Simulation summary

Within r2SCAN meta-GGA, the (10-10) surface of Mg2HfPt3 in P-3m1 (3.9 Å film) is found to have a mean nearest-neighbour distance of 2.578 angstrom, a distance between the top and bottom atomic planes of the slab of 2.968 angstrom and a minimum interatomic distance of 2.515 angstrom.
a (100)-oriented CuTa2O6 surface in P-1, #2 (10.9-Å-thick slab) was studied in MACE-MPA-0 (machine-learned potential) (remark: not the ground state), where its γ_surf equals 0.7 J/m².
Within optB88-vdW, a (10-10) film of Mg5Cu (about 9 Å thick ({11-20} on the underlying hexagonal axes), with Ag for the outermost Mg) is found to have a N(E) within ~0.2 eV of EF of 0.352 states/eV per atom.
a (101)-oriented Hf2PdCu2 surface in P4/mbm, #127 (12.3-Å-thick slab) was studied in HSE06 hybrid DFT, where its N(E) within ~0.2 eV of EF equals 0.585 states/eV per atom.